First-principles data

Q: What does DFT (PBEsol) give for a sheet of Zr6PS9Te2 (middle pair)?
A: The electron affinity is 5.06 eV.

Q: What does DFT (PBEsol) give for Sn3As2S6(10-11) [P-3, No. 147] (8.8 Å thin film)?
A: The electron affinity is 3.76 eV.

Q: What does HSE06 hybrid DFT give for the (001) surface of Cu2HfSSe2 [C2/m] (19.9 Å film)?
A: The electron affinity is 3.57 eV.

Q: What does SCAN give for a nanosheet of InAsS3?
A: The electron affinity is 4.81 eV.

Task: estimate the DFT (PBEsol) result for MgAc2O4(100) [I4/mmm, No. 139] (9.8 Å thin film).
Answer: electron affinity 1.69 eV

Q: What does HSEsol+SOC give for the (100) surface of PbSn2Te3 [Immm] (9.0 Å film)?
A: The electron affinity is 4.02 eV.

Task: estimate the DFT-LDA result for Ga_B in a sheet of AgBSe2 (substituted fraction x = 1/8) (remark: doubtful).
Answer: electron affinity 4.02 eV

Task: estimate the HSE06 hybrid DFT result for the (110) surface of Mn2As2O7 [C2/m] (10.4 Å film) (remark: not the ground state).
Answer: electron affinity 3.73 eV

Q: What does PBEsol+D3 give for Hg4ZnSe2Te3(100) [Imm2, No. 44] (6.6 Å thin film)?
A: The electron affinity is 3.95 eV.

Q: What does DFT (PBEsol) give for ScWN3(010) [P2_1/m, No. 11] (6.9 Å thin film)?
A: The electron affinity is 3.16 eV.

Task: estimate the vdW-DF3-opt1 result for the (100) surface of NaBeP [P4/nmm] (11.2 Å film).
Answer: electron affinity 2.53 eV

Q: What does N12-SX give for a sheet of AuPS2 (remark: doubtful)?
A: The electron affinity is 3.52 eV.

Task: estimate the LDA+U result for the (001) surface of α-AgVO3 [C2/c] (10.6 Å film).
Answer: electron affinity 5.01 eV

Q: What does DFT (PBEsol) give for CdHg2ZnS4(11-20) [P3m1, No. 156] (8.1 Å thin film)?
A: The electron affinity is 4.51 eV.

Q: What does HSE03 give for the (110) surface of InGaSb2 [I-42d] (13.4 Å film)?
A: The electron affinity is 3.82 eV.

Q: What does rMS-RPBEl give for KLi2LuSb2(11-20) [P-3m1, No. 164] (11.5 Å thin film)?
A: The electron affinity is 2.63 eV.

Q: What does DFT-LDA give for a nanosheet of TaSe2H [R3m, No. 160] (number of layers: 1)?
A: The electron affinity is 3.85 eV.

Task: estimate the HSE06 hybrid DFT result for Pb3CdSeTe3(010) [Cm, No. 8] (6.6 Å thin film).
Answer: electron affinity 3.99 eV

Q: What does rev-vdW-DF2 give for a sheet of PtSSe [P-3m1] (3 layers) (remark: doubtful)?
A: The electron affinity is 4.69 eV.

Task: estimate the r2SCAN+D3(BJ) result for BeCdSe2(010) [Pmc2_1, No. 26] (7.0 Å thin film).
Answer: electron affinity 3.34 eV

Q: What does DFT (PBEsol) give for a (10-10) film of BaO (about 8 Å thick)?
A: The electron affinity is 1.13 eV.

Q: What does HSE06 hybrid DFT give for RbInP(010) [C2/m, No. 12] (8.3 Å thin film)?
A: The electron affinity is 1.73 eV.

Task: estimate the DFT-LDA result for a (100)-cut slab of indium phosphide (InP) (≈14 Å thick, P → Sb substitution at the outermost P sites).
Answer: electron affinity 4.19 eV

Task: estimate the HISS result for ScCuSSe(100) [C2/m, No. 12] (18.6 Å thin film).
Answer: electron affinity 3.42 eV